crystal; system; functional; remark; ¹⁷O A-tensor eigenvalue of smallest magnitude [MHz]; principal component of A(¹⁷O) with the second-largest magnitude [MHz]; largest-magnitude principal value of the ¹⁷O hyperfine tensor [MHz]; core contribution to the ¹⁷O Fermi contact term [MHz]
α-quartz SiO₂; vacancy–Li defect pair (v_Si–Liᵢ), charge -2, spin 1/2, about C1 symmetry, nucleus: O with 2 Si at 1.60 to 1.65 Å, 4.83 Å from the atom with the most spin; DFT-HSE06; HSE06, which gave the structure, may spread the hole too far; -1.75; -1.88; -7.88; 1.48
monoclinic HfO₂; Co in an interstitial position (Coᵢ), charge 0, spin 1/2, about C1 symmetry, nucleus: O with 1 Co at 2.16 Å and 4 Hf at 2.18 to 2.29 Å, 2.16 Å from the atom with the most spin; DFT-HSE06; -; -29.0; -29.8; -48.9; 4.09